We ran RPBE on rescaled r2SCAN geometries on the O_i–S_Ru defect pair in Ru (elemental ruthenium) in P6_3/mmc (96-site supercell) (remark: not checked against measurements; the interaction reaches far, so further shells and periodic images may matter; only an order of magnitude, with no vibrational entropy) and found that its log₁₀ Keq for the pairing reaction X + Y ⇌ XY at 100 °C (dilute limit, concentrations normalized per host atom) is 17.2 and its log₁₀ Keq for the pairing reaction X + Y ⇌ XY at 400 °C (dilute limit, concentrations normalized per host atom) is 9.6.